DFT results

tetragonal Ir4YGe6 [I-42m] was studied in r2SCAN, where its unscreened plasma energy of free electrons equals 2.88 eV, its least unscreened plasma energy over polarisations equals 0.88 eV, its lowest plasmon equals 19.49 eV, its sunlight absorbed by an opaque piece equals 56 %, its daylight through a 10 nm film equals 27 % and its width of hyperbolic range equals 0.32 eV.
orthorhombic Ga2CuPd8 [Immm] was studied in r2SCAN, where its states at the Fermi level equals 0.54 per eV per atom.
Within r2SCAN+rVV10, monoclinic Ir2PtTe6 [C2/m] is found to have a shear modulus of 38.1 GPa, a Young's modulus of 100 GPa, a Poisson ratio of 0.32, a density of 10.1 g/cm³, a hydrostatic bulk modulus of 84.7 GPa and a universal anisotropy index of 1.1.
Na2AmF6 [P-1] was studied in r2SCAN, where its energy above hull equals 0.0 meV/atom, its cohesive energy equals 4.42 eV/atom, its density equals 5.99 g/cm³ and its formation energy with spin-orbit coupling equals -3.385 eV/atom.
Within r2SCAN, orthorhombic IrTi [Cmcm] is found to have a permittivity at 633 nm (ε1) of 11 and a permittivity at 633 nm (ε2) of 29.
cubic BiMg3 [Pm-3m] was studied in r2SCAN, where its nearest neighbours (Mg–Bi) equals 3.24 Å and its nearest neighbours (Mg–Mg) equals 3.24 Å.
C14H13AgF6N5P [P-1] was studied in r2SCAN+rVV10 shifted to the HSE06 gap, where its onset of direct absorption at 1 per μm equals 3.29 eV, its calculated onset above band gap equals 0.17 eV, its onset of direct absorption at 10 per μm equals 3.67 eV, its direct absorption at 589 nm equals 0.00 per μm and its efficiency of an ideal solar cell 0.5 μm thick by direct absorption equals 2.4 %.
monoclinic Pt5La7 [C2/m] was studied in r2SCAN, where its elastic constant (C44) equals 4.8 GPa, its elastic constant (C55) equals 15.0 GPa, its elastic constant (C66) equals 25.6 GPa, its elastic constant (C15) equals -1.7 GPa, its elastic constant (C25) equals 2.2 GPa and its elastic constant (C35) equals 4.6 GPa.
Within r2SCAN+rVV10, triclinic C11H14N2O3 [P1] is found to have a volume of 9 Å³ per atom.
tetragonal Zn2Sr3Ba [P4mm] was studied in r2SCAN, where its volume equals 39 Å³ per atom.
tetragonal AlAgGeSe4 [I-4] was studied in r2SCAN+rVV10, where its energy above hull equals 3 meV/atom, its cohesive energy equals 3.64 eV/atom and its density equals 4.88 g/cm³.
Within r2SCAN+rVV10, monoclinic Sr6PS2Br3 [C2/m] is found to have a width of hyperbolic range of 0.00 eV and a mean interband ε2 from 800 to 2500 nm of 0.72.